[TASK] V_N near the SiO2/GaN interface on the polar faces of GaN, 5.9 Å inside GaN from interface 2, SiO2/GaN on the (000-1) N face (remark: one site in one model; shallow levels aren't counted): stable defect charge at EF − EV = 0, with EV that of GaN = 3 e, equilibrium charge state with EF at the conduction band edge of GaN = -1 e
[HISS] interstitial hydrogen close to the interface between HfO2 and GaN(0001), 1.2 Å into the GaN from interface 1, the Ga face, (0001), of GaN against HfO2, bonded to 1 N at charge +1, bonded to 1 Ga + 1 Hf at charge -1 (remark: one site in one model; shallow levels aren't counted; its depth differs with its charge): stable defect charge at EF − EV = 0, with EV that of GaN = 1 e, equilibrium charge state with EF at the conduction band edge of GaN = -1 e
[HISS] near-interface V_O–H defect in the Al2O3/GaN(0001) stack, 2.7 Å deep in a-Al2O3 on Ga-face GaN (0001), interface 1 (remark: one site in one model; shallow levels aren't counted; the passivant doesn't stay bonded at the defect; includes a wider rearrangement of the stack; its depth differs with its charge): stable defect charge at EF − EV = 0, with EV that of GaN = 3 e, equilibrium charge state with EF at the conduction band edge of GaN = -1 e
[HISS] interstitial oxygen close to the interface between Al2SiO5 and GaN(0001), GaN(000-1) N-face/amorphous Al2SiO5, interface 2, 1.3 Å into the Al2SiO5, bonds to 2 Al + 1 Si (q = +2), to 3 Al (q = -2) (remark: one site in one model; shallow levels aren't counted; includes a wider rearrangement of the stack; the defect moves or rebonds away from this site; its depth differs with its charge): stable defect charge at EF − EV = 0, with EV that of GaN = 1 e, equilibrium charge state with EF at the conduction band edge of GaN = -2 e
[r2SCAN] V_N+F defect near the interface of a pseudomorphic Al0.25Ga0.75N film on GaN(0001), 1.0 Å into the Al0.25Ga0.75N from interface 1, the Ga face, (0001), of GaN against Al0.25Ga0.75N (remark: one site in one model; shallow levels aren't counted): stable defect charge at EF − EV = 0, with EV that of GaN = 2 e, equilibrium charge state with EF at the conduction band edge of GaN = 0.00 e
[TASK] near-interface Ga dangling bond (N3 backbonds) + SH, Si3N4 on polar GaN, 0.6 Å inside GaN from interface 1, Si3N4/GaN on the (0001) Ga face (remark: one site in one model; shallow levels aren't counted; a lower structure may be missing; the passivant also bonds to other atoms; a nearby site is lower; a lower state of another sort isn't counted; the defect moves or rebonds away from this site; the carrier is trapped on other atoms nearby; its depth differs with its charge): stable defect charge at EF − EV = 0, with EV that of GaN = 1 e, equilibrium charge state with EF at the conduction band edge of GaN = 0.00 e